Computed values

We ran r²SCAN with HSE06 band edges on a substitutional Bi impurity at the Li site in ferroelectric LiTaO₃ (R3c) (dopant-favourable growth limit, (Δμ_Bi, Δμ_Li) = (0, -2.63) eV with respect to the elements) (remark: not checked against measurements) and found that its E_f(q = +3, EF = E_VBM) is -6.63 eV, its E_f(q = +2, EF = E_VBM) is -5.05 eV and its formation energy with the Fermi level at midgap is 0.39 eV.
We ran r²SCAN with HSE06 band edges on a substitutional Ir impurity at the Al site in InAl₃P₄ (indium aluminum phosphide) (P4̄3m) (ordered alloy, under the most favorable growth conditions for the defect, Δμ_Ir = -1.21 eV and Δμ_Al = -0.86 eV relative to the elemental phases) (remark: an unsure finite-size correction; not checked against measurements) and found that its E_f(q = -3, EF = E_VBM) is 9.80 eV.
When a substitutional Re impurity at the Zn site in MgZnSe₂ (magnesium zinc selenide) (P4̄m2) (ordered alloy, μ(Re) = 0 eV, μ(Zn) = 0 eV, with μ = 0 for each pure element) is calculated with r²SCAN+rVV10 with HSE06 band edges (remark: not checked against measurements), the E_f(q = +2, EF = E_VBM) is 2.36 eV, the E_f(q = +1, EF = E_VBM) is 3.28 eV, the E_f(q = -1, EF = E_VBM) is 7.84 eV, the E_f(q = -2, EF = E_VBM) is 11.34 eV and the formation energy with the Fermi level at midgap is 4.75 eV.
When a substitutional Fe impurity at the Al site in InAl₇N₈ (indium aluminum nitride) (Cm) (ordered alloy, 2a site coordinated by 4 N at an average distance of 1.91 Å, Δμ_Fe = -0.11 eV and Δμ_Al = -3.06 eV relative to the elemental phases) is calculated with r²SCAN with HSE06 band edges (remark: the defect may not keep this charge in a larger cell; an unsure finite-size correction; not checked against measurements), the E_f(q = +3, EF = E_VBM) is -0.26 eV.
We ran r²SCAN+rVV10 with HSE06 band edges on a substitutional Bi impurity at the As site in α-As₂Se₃ (4e site, 3 × Se at avg. 2.43 Å, most favorable growth limit for this defect, Δμ(Bi) = -0.75 eV, Δμ(As) = 0 eV vs. the elements) (remark: not converged with the cell's size; not checked against measurements) and found that its E_f(q = +2, EF = E_VBM) is 0.56 eV, its E_f(q = 0, EF = E_VBM) is 0.36 eV and its formation energy with the Fermi level at midgap is 0.36 eV.
When K on Cd's site in zinc-blende CdTe (F-43m) (in the growth that favours it most, with chemical potentials relative to the elements of -2.03 eV for K and -0.95 eV for Cd) is calculated with r²SCAN+rVV10 with HSE06 band edges + a polaron self-interaction correction (remark: not checked against measurements), the E_f(q = 0, EF = E_VBM) is 1.69 eV.
We ran r²SCAN with HSE06 band edges on a substitutional Ba impurity at the Ga site in GaAl₃P₄ (gallium aluminum phosphide) (P4̄3m) (ordered alloy, under the most favorable growth conditions for the defect, Δμ_Ba = -2.41 eV and Δμ_Ga = -0.74 eV relative to the elemental phases) (remark: not converged with the cell's size; not checked against measurements) and found that its E_f(q = +1, EF = E_VBM) is 3.38 eV, its E_f(q = 0, EF = E_VBM) is 3.84 eV, its E_f(q = -1, EF = E_VBM) is 4.92 eV and its formation energy with the Fermi level at midgap is 3.76 eV.
When a substitutional Bi impurity at the Si site in Si₂CN₄ (Aea2) (μ_Bi = 0 eV and μ_Si = -2.98 eV, referenced to the elements) is calculated with r²SCAN with HSE06 band edges (remark: the host itself is unstable; the chemical potentials are unsure; not converged with the cell's size; not checked against measurements), the E_f(q = +1, EF = E_VBM) is 2.89 eV, the E_f(q = -1, EF = E_VBM) is 4.93 eV, the E_f(q = -2, EF = E_VBM) is 10.05 eV and the formation energy with the Fermi level at midgap is 2.05 eV.
We ran DFT-HSE06 on a substitutional Ir impurity at the Ta site in Aurivillius-phase SrBi₂Ta₂O₉ (Cmc2₁) (Δμi = 0 for all elements, relative to the elemental phases) (remark: a hybrid suits this metal reservoir poorly; not checked against measurements) and found that its E_f(q = -2, EF = E_VBM) is 12.99 eV.
We ran r²SCAN with HSE06 band edges on Fe on Zn's site in MgZn3Se4 (P-43m) (an ordered alloy, in the growth that favours it most, with chemical potentials relative to the elements of -0.28 eV for Fe and -1.15 eV for Zn) (remark: not checked against measurements) and found that its E_f(q = +1, EF = E_VBM) is -0.60 eV, its E_f(q = 0, EF = E_VBM) is 0.29 eV, its E_f(q = -1, EF = E_VBM) is 2.98 eV and its formation energy with the Fermi level at midgap is 0.29 eV.
We ran r²SCAN with HSE06 band edges on a substitutional Rh impurity at the B site in zinc blende BP (F4̄3m) (dopant-favourable growth limit, (Δμ_Rh, Δμ_B) = (-0.95, -0.33) eV with respect to the elements) (remark: the defect may not keep this charge in a larger cell; not checked against measurements) and found that its E_f(q = -2, EF = E_VBM) is 8.07 eV.
When a substitutional Ca impurity at the Ba site in rhombohedral BaTiO₃ (R3m) (dopant-favourable growth limit, (Δμ_Ca, Δμ_Ba) = (-5.34, -5.15) eV with respect to the elements) is calculated with r²SCAN with HSE06 band edges (remark: not checked against measurements), the E_f(q = +2, EF = E_VBM) is -0.70 eV, the E_f(q = 0, EF = E_VBM) is 0.52 eV and the formation energy with the Fermi level at midgap is 0.52 eV.
We ran r²SCAN with HSE06 band edges + a polaron self-interaction correction on Er on Ge's site in rutile GeO2 (P42/mnm) (in the growth that favours it most, with chemical potentials relative to the elements of -8.49 eV for Er and -3.25 eV for Ge) (remark: the guest's 4f shell is frozen; not checked against measurements) and found that its E_f(q = 0, EF = E_VBM) is 4.52 eV.
When a substitutional Ba impurity at the Al site in AlSb (aluminum antimonide) (F4̄3m) (dopant-favourable growth limit, (Δμ_Ba, Δμ_Al) = (-2.43, -0.35) eV with respect to the elements) is calculated with r²SCAN+rVV10 with HSE06 band edges (remark: not converged with the cell's size; not checked against measurements), the E_f(q = +1, EF = E_VBM) is 2.53 eV, the E_f(q = 0, EF = E_VBM) is 2.98 eV, the E_f(q = -1, EF = E_VBM) is 3.83 eV and the formation energy with the Fermi level at midgap is 2.95 eV.
We ran DFT-HSE06 on a substitutional Re impurity at the Ca site in fluorite CaF₂ (Δμi = 0 for all elements, relative to the elemental phases) (remark: a hybrid suits this metal reservoir poorly; not checked against measurements) and found that its E_f(q = 0, EF = E_VBM) is 11.09 eV, its E_f(q = -1, EF = E_VBM) is 18.50 eV, its E_f(q = -2, EF = E_VBM) is 26.15 eV, its E_f(q = -3, EF = E_VBM) is 35.19 eV and its E_f(q = -4, EF = E_VBM) is 44.61 eV.
We ran r²SCAN with HSE06 band edges + a polaron self-interaction correction on a substitutional Li impurity at the Zr site in HfZrO₄ (hafnium zirconium oxide) (Cmmm) (dopant-favourable growth limit, (Δμ_Li, Δμ_Zr) = (-2.77, -9.04) eV with respect to the elements) (remark: the host itself is unstable; the chemical potentials are unsure; not checked against measurements) and found that its E_f(q = -2, EF = E_VBM) is 7.23 eV.
When interstitial P in ferroelectric orthorhombic HfO₂ (Δμi = 0 for all elements, relative to the elemental phases) is calculated with DFT-HSE06 (remark: a lower state may be missing; the guest may have taken a host atom's site; not checked against measurements), the E_f(q = -3, EF = E_VBM) is 18.66 eV.
We ran r²SCAN with HSE06 band edges on a substitutional Ga impurity at the Mg site in MgZnO₂ (magnesium zinc oxide) (Pmc2₁) (ordered alloy, under the most favorable growth conditions for the defect, Δμ_Ga = -0.48 eV and Δμ_Mg = -2.66 eV relative to the elemental phases) (remark: the host itself is unstable; the chemical potentials are unsure; not checked against measurements) and found that its E_f(q = +1, EF = E_VBM) is -3.37 eV and its formation energy with the Fermi level at midgap is -1.43 eV.
When a substitutional C impurity at the Si site in beta-Si₃N₄ (P6₃/m) (dopant-favourable growth limit, (Δμ_C, Δμ_Si) = (0, -1.6) eV with respect to the elements) is calculated with r²SCAN with HSE06 band edges + a polaron self-interaction correction (remark: not checked against measurements), the E_f(q = +1, EF = E_VBM) is 3.56 eV.
We ran r²SCAN+rVV10 with HSE06 band edges on a substitutional Zn impurity at the Bi site in rhombohedral Bi₂Se₃ (R3̄m) (dopant-favourable growth limit, (Δμ_Zn, Δμ_Bi) = (-1.66, -1.09) eV with respect to the elements) (remark: not checked against measurements) and found that its E_f(q = +1, EF = E_VBM) is 1.36 eV, its E_f(q = -1, EF = E_VBM) is 1.03 eV and its formation energy with the Fermi level at midgap is 0.63 eV.
We ran r²SCAN+rVV10 with HSE06 band edges on a substitutional Ta impurity at the Sb site in stibnite Sb₂S₃ (substituting at Wyckoff site 4c with 5 S around it at a mean 2.70 Å, best-case growth environment for doping, Ta at -2.56 eV and Sb at 0 eV versus their elemental reservoirs) (remark: a lower state may be missing; not checked against measurements) and found that its E_f(q = +2, EF = E_VBM) is -1.02 eV, its E_f(q = +1, EF = E_VBM) is 0.35 eV, its E_f(q = 0, EF = E_VBM) is 1.79 eV, its E_f(q = -1, EF = E_VBM) is 3.19 eV, its E_f(q = -2, EF = E_VBM) is 4.87 eV and its formation energy with the Fermi level at midgap is 0.81 eV.
We ran r²SCAN with HSE06 band edges on interstitial K in Al₇BN₈ (Cm) (ordered alloy, at the chemical-potential limit that minimizes the defect formation energy, μ_K = 0 eV referenced to the element) (remark: a lower state may be missing; the guest may have taken a host atom's site; not checked against measurements) and found that its E_f(q = 0, EF = E_VBM) is 6.55 eV.
We ran r²SCAN with HSE06 band edges on a substitutional Mg impurity at the Sn site in Zn₂SnO₄ (zinc tin oxide) (P4₁22) (dopant-favourable growth limit, (Δμ_Mg, Δμ_Sn) = (-4.95, -3.41) eV with respect to the elements) (remark: not checked against measurements) and found that its E_f(q = 0, EF = E_VBM) is 3.17 eV, its E_f(q = -1, EF = E_VBM) is 4.38 eV, its E_f(q = -2, EF = E_VBM) is 6.13 eV and its formation energy with the Fermi level at midgap is 2.75 eV.
When a substitutional Sb impurity at the Zn site in MgZn₇Se₈ (magnesium zinc selenide) (F4̄3m) (at the 4b lattice site of an ordered alloy, with 4 selenium neighbours averaging 2.47 Å from the site, grown to favour this defect most, with antimony at a chemical potential of 0 eV and zinc at -1.21 eV, taking the pure elements as zero) is calculated with r²SCAN with HSE06 band edges (remark: not checked against measurements), the E_f(q = +2, EF = E_VBM) is -0.17 eV, the E_f(q = +1, EF = E_VBM) is 0.19 eV, the E_f(q = 0, EF = E_VBM) is 2.13 eV, the E_f(q = -1, EF = E_VBM) is 4.54 eV and the formation energy with the Fermi level at midgap is 1.44 eV.